Ziman's formula (on r²SCAN's electron-phonon coupling, with PBEsol's spin-orbit correction) predicts that Lu2Cu2In (space group P4/mbm) has a temperature coefficient of the phonon-limited resistivity at 300 K (r2SCAN, with any spin-orbit correction) of 0.346 % per K.

Ziman's formula (on r²SCAN's electron-phonon coupling, with PBEsol's spin-orbit correction) gives TiW$_7$ (space group Im$\bar{3}$m, No. 229) a temperature coefficient of the phonon-limited resistivity at 300 K (r2SCAN, with any spin-orbit correction) of 0.375 % per K.

Ziman's formula (on r²SCAN's electron-phonon coupling, with PBEsol's spin-orbit correction) gives Ir$_2$Ru (space group P$\bar{3}$m1, No. 164) a temperature coefficient of the phonon-limited resistivity at 300 K (r2SCAN, with any spin-orbit correction) of 0.368 % per K.

Ziman's formula (on r²SCAN's electron-phonon coupling, with PBEsol's spin-orbit correction) gives TaTc$_2$Ti (space group Fm$\bar{3}$m, No. 225) a temperature coefficient of the phonon-limited resistivity at 300 K (r2SCAN, with any spin-orbit correction) of 0.384 % per K.